compound, symmetry, functional, result
Nb5Ga2Sn, "Fmmm, #69", r2SCAN, unscreened intraband plasma energy 2.94 eV; lowest principal unscreened plasma frequency 2.31 eV; lowest volume plasmon energy E_p 19.28 eV; solar-weighted absorptance of an optically thick sample 43 %; visible light transmission (VLT) through a 10 nm film 20 %; energy width ΔE of the hyperbolic window 0.00 eV
Au5In3, "Cmmm, #65", r2SCAN, unscreened intraband plasma energy 7.64 eV; lowest principal unscreened plasma frequency 6.99 eV; lowest volume plasmon energy E_p 10.17 eV; plasmonic figure of merit −ε′/ε″ at 633 nm 1.4; solar-weighted absorptance of an optically thick sample 17 %; visible light transmission (VLT) through a 10 nm film 23 %